DFT results

Y2LuAlO6 (space group R-3), -2% (10-10) biaxial strain; DFT-PBEsol; total (electronic + ionic) dielectric constant: 19.5
Mg2NbN3 (space group C2/m); r²SCAN+D3(BJ)-ATM; total (electronic + ionic) dielectric constant: 122.0
ZnAl2SeTe3 (space group P1), -0.75% uniaxial deformation along [001]; DFT-r2SCAN; total (electronic + ionic) dielectric constant: 9.4
LiTaF6 (space group Fm-3m); r²SCAN+D3(BJ)-ATM; total (electronic + ionic) dielectric constant: 5.4
dimagnesium tricarbide (space group Pnnm), +2.25% shear deformation between [001] and [010]; DFT-r2SCAN; total (electronic + ionic) dielectric constant: 10.2
La3NOS2 (space group C2/m); DFT-r2SCAN; total (electronic + ionic) dielectric constant: 17.9
wolframite-type indium orthovanadate (space group P2/c), +1.5% biaxial strain in (100), no Poisson relaxation; DFT-PBEsol; total (electronic + ionic) dielectric constant: 34.0
Li2GaBO4 (space group I-4); DFT-r2SCAN; total (electronic + ionic) dielectric constant: 7.2
Mg2ZnO3 (space group Immm); DFT-r2SCAN; total (electronic + ionic) dielectric constant: 13.3
Lu2HfZrN2O4 (space group C2); DFT-r2SCAN; total (electronic + ionic) dielectric constant: 42.1
RbInO2 (space group R-3m); r²SCAN+D4; total (electronic + ionic) dielectric constant: 10.4
Zn3In2O6 (space group R3m); DFT-PBEsol (remark: doubtful); total (electronic + ionic) dielectric constant: 15.7
Na2MgSiS4 (space group I-42m); DFT-r2SCAN; total (electronic + ionic) dielectric constant: 11.8
K3SbTe3 (space group R3m); DFT-PBEsol (remark: doubtful); total (electronic + ionic) dielectric constant: 9.7
RbAuS2O8 (space group P-1); DFT-PBEsol; total (electronic + ionic) dielectric constant: 6.9
CdAlAsSe (space group R3m); DFT-PBEsol (remark: doubtful); total (electronic + ionic) dielectric constant: 11.5
Ga4AlP3As2 (space group R3m), -3% (10-10) biaxial strain; DFT-r2SCAN; total (electronic + ionic) dielectric constant: 11.3
BaSr2ZnSi2O8 (space group P-3m1), -0.75% (11-20) biaxial strain; DFT-r2SCAN; total (electronic + ionic) dielectric constant: 17.1
Mg2Cd2SSe3 (space group P3m1), +2% biaxial strain in the (11-20) plane; DFT-PBEsol (remark: doubtful); total (electronic + ionic) dielectric constant: 8.9
LaAsS2 (space group Cm); DFT-r2SCAN (remark: doubtful); total (electronic + ionic) dielectric constant: 12.6
PbCO2Cl (space group C2/m); DFT-r2SCAN; total (electronic + ionic) dielectric constant: 31.8
GaAl2N3 (space group Imm2), under 20 GPa; r²SCAN+D3(BJ); total (electronic + ionic) dielectric constant: 7.7
In4S4TeSe (space group Imm2); DFT-PBEsol; total (electronic + ionic) dielectric constant: 8.6
SrSc2ZrO6 (space group P-3m1); DFT-PBEsol; total (electronic + ionic) dielectric constant: 20.1